Computed values

According to PET-OMat-S (machine-learned potential), Cs3Au2Br in P4/mmm has a formation energy of -0.9 eV atom⁻¹.